Calculated properties

crystal	space group	theory	result
tetragonal In2AlP3	No. 119	GFN1-xTB (tight binding)	volume 24.6 Å³/atom
trigonal Ti2RuAl	No. 156	PBEsol	calculated band gap 0.00 eV